Simulation summary

monoclinic Hg₂Ge₂As₃P (space group C2) | DFT-PBEsol | ΔHf: 0.02 eV/atom